Li3S4TiTl (space group #215), F_S defect; r2SCAN+rVV10 with HSE06 band edges; PL band width W(300 K) for hole capture by the 0 state: 0.42 eV
rutile O2Sn, V_O[0] defect, neutral; CCSD(T) embedded in RPA+ (remark: this method missed its lab check); formation energy with respect to 1/2 O2 in the gas phase: 4.95 eV
TiNb5Ir2 (space group P-4m2), (110) surface, ending in 2 Nb over 2 Ir; DFT (r2SCAN); work function Φ: 3.77 eV
Mg3(PO4)2·8H2O (space group #12); hybrid DFT (HSE06); calculated band gap of the monolayer: 6.41 eV